DFT results

[PBEsol] Mn2Co2SiGe (space group P-6m2), 1 + 1 superlattice: Hill-averaged shear modulus G_H = 83.11 GPa, Young's modulus (Voigt–Reuss–Hill average) = 219.8 GPa, maximum zone-centre phonon frequency ω_max of the modelled cell = 383.4 cm⁻¹, ν_H = 0.322, aggregate compressional wave velocity V_P = 6.275 km/s, v_t (polycrystal) = 3.213 km/s
[rigid-ion Morse (force field)] monoclinic ZrSnSi2O8 (space group P2/c, No. 13), superlattice with 2/2 periodicity: Hill-averaged shear modulus G_H = 106.4 GPa, Young's modulus (Voigt–Reuss–Hill average) = 276.2 GPa, ν_H = 0.298, aggregate compressional wave velocity V_P = 8.229 km/s, v_t (polycrystal) = 4.412 km/s, Debye temperature Θ_D from the average sound velocity = 681.4 K
[PET-OMat-S (machine-learned potential)] cubic MnCoPtGa (space group F-43m, No. 216): Hill-averaged shear modulus G_H = 57.73 GPa, Young's modulus (Voigt–Reuss–Hill average) = 155.1 GPa, elastic stiffness coefficient c11 = 197.2 GPa, elastic stiffness coefficient c12 = 149.2 GPa, elastic stiffness coefficient c44 = 102.4 GPa, maximum zone-centre phonon frequency ω_max of the modelled cell = 232.1 cm⁻¹
[PET-OMAD-S (machine-learned potential)] tetragonal Al6BiSbTe4 (space group P4/nmm, No. 129), superlattice with 2/2 periodicity: Hill-averaged shear modulus G_H = 31.57 GPa, Young's modulus (Voigt–Reuss–Hill average) = 80.22 GPa, ν_H = 0.271, aggregate compressional wave velocity V_P = 4.168 km/s, v_t (polycrystal) = 2.337 km/s, Debye temperature Θ_D from the average sound velocity = 268.4 K
[HSE06] orthorhombic AgGaSeS (space group Pmm2, No. 25), superlattice with 3/3 periodicity: Hill-averaged shear modulus G_H = 21.71 GPa, Young's modulus (Voigt–Reuss–Hill average) = 58.13 GPa, ν_H = 0.339, aggregate compressional wave velocity V_P = 4.166 km/s, v_t (polycrystal) = 2.056 km/s, Debye temperature Θ_D from the average sound velocity = 240.5 K
[SevenNet-0+D3(BJ) (machine-learned potential)] rhombohedral NbS2H (space group R3m, No. 160): Hill-averaged shear modulus G_H = 19.94 GPa, Young's modulus (Voigt–Reuss–Hill average) = 55.59 GPa, elastic stiffness coefficient c11 = 266.8 GPa, elastic stiffness coefficient c12 = 218.8 GPa, elastic stiffness coefficient c13 = 14.23 GPa, elastic stiffness coefficient c33 = 62.24 GPa
[PET-OMat-S (machine-learned potential)] orthorhombic TiCoB3 (space group Cmcm, No. 63): Hill-averaged shear modulus G_H = 202.2 GPa, Young's modulus (Voigt–Reuss–Hill average) = 482.7 GPa, ν_H = 0.194, aggregate compressional wave velocity V_P = 9.749 km/s, v_t (polycrystal) = 6.008 km/s, Debye temperature Θ_D from the average sound velocity = 976.4 K
[MACE-MPA-0 (machine-learned potential)] Y2Ir2AlGa2 (space group Cm): Hill-averaged shear modulus G_H = 47.80 GPa, Young's modulus (Voigt–Reuss–Hill average) = 123.6 GPa, maximum zone-centre phonon frequency ω_max of the modelled cell = 298.0 cm⁻¹, ν_H = 0.293, aggregate compressional wave velocity V_P = 4.247 km/s, v_t (polycrystal) = 2.299 km/s
[PET-OMAD-S (machine-learned potential)] orthorhombic MgCdZnHgSe4 (space group Pmm2, No. 25), superlattice with 1/1 periodicity: Hill-averaged shear modulus G_H = 16.01 GPa, Young's modulus (Voigt–Reuss–Hill average) = 43.53 GPa, maximum zone-centre phonon frequency ω_max of the modelled cell = 299.3 cm⁻¹, ν_H = 0.360, aggregate compressional wave velocity V_P = 3.586 km/s, v_t (polycrystal) = 1.679 km/s
[EAM (force field)] Ta4MoWFe2 (space group P4/mmm), 1 + 1 superlattice: Hill-averaged shear modulus G_H = 72.79 GPa, Young's modulus (Voigt–Reuss–Hill average) = 193.0 GPa, elastic stiffness coefficient c11 = 242.9 GPa, elastic stiffness coefficient c12 = 156.8 GPa, elastic stiffness coefficient c13 = 148.8 GPa, elastic stiffness coefficient c33 = 271.6 GPa
[MACE-MPA-0 (machine-learned potential)] tetragonal Pt2B (space group P4/mmm, No. 123): Hill-averaged shear modulus G_H = 63.02 GPa, Young's modulus (Voigt–Reuss–Hill average) = 175.2 GPa, maximum zone-centre phonon frequency ω_max of the modelled cell = 269.9 cm⁻¹, ν_H = 0.390
[MACE-MPA-0 (machine-learned potential)] tetragonal ordered Mo0.5W0.5V4 (space group P4/m, No. 83), superlattice with 1/1 periodicity: Hill-averaged shear modulus G_H = 46.15 GPa, Young's modulus (Voigt–Reuss–Hill average) = 128.9 GPa, ν_H = 0.396, aggregate compressional wave velocity V_P = 5.724 km/s, v_t (polycrystal) = 2.372 km/s, Debye temperature Θ_D from the average sound velocity = 332.2 K
[SevenNet-0 (machine-learned potential)] tetragonal Zn4S2SeTe (space group I-4, No. 82): Hill-averaged shear modulus G_H = 19.09 GPa, Young's modulus (Voigt–Reuss–Hill average) = 51.58 GPa, elastic stiffness coefficient c11 = 73.66 GPa, elastic stiffness coefficient c12 = 50.23 GPa, elastic stiffness coefficient c13 = 49.98 GPa, elastic stiffness coefficient c33 = 72.05 GPa
[SevenNet-0 (machine-learned potential)] tetragonal NbVFe (space group P4/mmm, No. 123), superlattice with 1/1 periodicity: Hill-averaged shear modulus G_H = 37.36 GPa, Young's modulus (Voigt–Reuss–Hill average) = 105.1 GPa, ν_H = 0.407, aggregate compressional wave velocity V_P = 5.472 km/s, v_t (polycrystal) = 2.169 km/s, Debye temperature Θ_D from the average sound velocity = 304.2 K
[MACE-MPA-0 (machine-learned potential)] rhombohedral Ti3V3MoFe (space group R3, No. 146), superlattice with 1/1 periodicity: Hill-averaged shear modulus G_H = 22.36 GPa, Young's modulus (Voigt–Reuss–Hill average) = 63.04 GPa, maximum zone-centre phonon frequency ω_max of the modelled cell = 239.0 cm⁻¹, ν_H = 0.409, aggregate compressional wave velocity V_P = 4.739 km/s, v_t (polycrystal) = 1.855 km/s
[r²SCAN] trigonal ordered Mg0.5Zn0.5O (space group P3m1, No. 156), superlattice with 1/1 periodicity: Hill-averaged shear modulus G_H = 46.33 GPa, Young's modulus (Voigt–Reuss–Hill average) = 124.9 GPa, ν_H = 0.348, aggregate compressional wave velocity V_P = 6.810 km/s, v_t (polycrystal) = 3.291 km/s, Debye temperature Θ_D from the average sound velocity = 483.6 K